Calculated properties

Crystal; Symmetry; System; Method; Result
AlB3N3P; No. 8; biaxial ε_∥ = +2%, (001) plane; GFN1-xTB (tight binding); "energy relative to the unstrained cell 7.602 meV/atom; mean in-plane stress, positive in tension 5.731 GPa"
Ti3CN2; No. 164; +1.5% biaxial strain parallel to (11-20), zero out-of-plane strain; DFT-PBE; "energy relative to the unstrained cell 8.548 meV/atom; mean in-plane stress, positive in tension 9.146 GPa"
Sc3TaO7; No. 20; biaxial ε_∥ = -2%, (001) plane; MACE-MPA-0 (machine-learned potential); "energy relative to the unstrained cell 7.968 meV/atom; mean in-plane stress, positive in tension -5.432 GPa"
TiTaSi4; No. 12; biaxial ε_∥ = -0.5%, (001) plane; MACE-MPA-0 (machine-learned potential); "energy relative to the unstrained cell 0.605 meV/atom; mean in-plane stress, positive in tension -1.338 GPa"
ScInBi2O6; No. 146; +6.75% shear deformation between [0001] and [11-20]; DFT-PBE; "energy relative to the unstrained cell 7.569 meV/atom; shear stress 2.452 GPa"
SnSiO4; No. 5; +3% axial strain along [001] at fixed cross-section; MACE-MPA-0 (machine-learned potential); "energy relative to the unstrained cell 2.714 meV/atom; uniaxial stress, positive in tension 1.550 GPa"
WMoSe4; -; freestanding sheet, uniaxially strained in-plane by -0.75%, normal to a shortest lattice vector; DFT-PBEsol; "energy relative to the unstrained cell 0.714 meV/atom; uniaxial stress, positive in tension -0.916 N/m"
Ba2ZrTiO6; No. 99; +1% strain applied along the [100] axis; PET-MAD-S 1.6 (machine-learned potential); "energy relative to the unstrained cell 1.088 meV/atom; uniaxial stress, positive in tension 2.470 GPa"
Sc6AlInN8; No. 10; +1% strain applied along the [010] axis; PET-OMAD-S (machine-learned potential); "energy relative to the unstrained cell 1.190 meV/atom; uniaxial stress, positive in tension 3.451 GPa"
Si2GeO6; No. 5; biaxial ε_∥ = +2.25%, (001) plane; rigid-ion Morse (force field); "energy relative to the unstrained cell 3.009 meV/atom; mean in-plane stress, positive in tension 1.514 GPa"
ScGeSbTe4; No. 67; biaxial ε_∥ = +0.8%, (001) plane; DFT (LDA); "energy relative to the unstrained cell 1.071 meV/atom; mean in-plane stress, positive in tension 0.670 GPa"
AlGa3B4N4P4; P-6m2; +2% biaxial strain in the (0001) plane; PET-OMat-S+D3(BJ) (machine-learned potential); "energy relative to the unstrained cell 19.55 meV/atom; mean in-plane stress, positive in tension 10.34 GPa"